At the r2SCAN+rVV10 level, a free-standing (001) film of 6 cation layers cut from polar orthorhombic (Pca21) HfO2 (polar axis c, at -1.5% biaxial strain, with 1 × (OH⁻ added on the positive face and H⁺ added on the negative face) per 25 Å² cell) (remark: not checked against measurements) shows a mean bond length of O bound to 2 cations (at the polarization's negative face) of 2.00 Å, a mean Bader charge of O bound to 2 cations (at the polarization's negative face) of -1.25 e, a mean bond length of O bound to 3 cations (at the polarization's negative face) of 2.15 Å, a mean Bader charge of O bound to 3 cations (at the polarization's negative face) of -1.35 e, a mean bond length of OH bound to 2 cations (at the polarization's negative face) of 2.16 Å and a mean Bader charge of OH bound to 2 cations (at the polarization's negative face) of -0.68 e. According to r2SCAN+rVV10, a free-standing (100) film of 8 cation layers cut from polar orthorhombic (Pca21) Hf0.5Zr0.5O2 (polar axis c, Hf and Zr in alternate planes, bare) (remark: not checked against measurements) has a mean bond length of O bound to 2 cations (at the polarization's negative face) of 2.02 Å, a mean Bader charge of O bound to 2 cations (at the polarization's negative face) of -1.27 e, a mean bond length of O bound to 3 cations (at the polarization's negative face) of 2.08 Å, a mean Bader charge of O bound to 3 cations (at the polarization's negative face) of -1.31 e, a mean bond length of O bound to 4 cations (at the polarization's negative face) of 2.23 Å and a mean Bader charge of O bound to 4 cations (at the polarization's negative face) of -1.35 e. At the r2SCAN+rVV10 level, an unsupported 6-cation-layer (001) slab cleaved from ferroelectric o-ZrO2 (Pca21) (polar axis c, with 1 × (O replaced by N on the positive face and H⁺ added on the negative face) per 27 Å² cell) (remark: not checked against measurements) shows a mean bond length of O bound to 2 cations (at the polarization's negative face) of 2.01 Å, a mean Bader charge of O bound to 2 cations (at the polarization's negative face) of -1.24 e, a mean bond length of O bound to 3 cations (at the polarization's negative face) of 2.18 Å, a mean Bader charge of O bound to 3 cations (at the polarization's negative face) of -1.35 e, a mean bond length of OH bound to 2 cations (at the polarization's negative face) of 2.19 Å and a mean Bader charge of OH bound to 2 cations (at the polarization's negative face) of -0.68 e.